Simulation summary

An isolated sheet of Pb2SeSO6 was studied in GGA-PBEsol (remark: doubtful: the cell and its end members may not have kept one structure), where its mixing energy relative to isostructural PbSeO$_{3}$ and PbSO$_{3}$ sheets equals 1.757 meV atom⁻¹.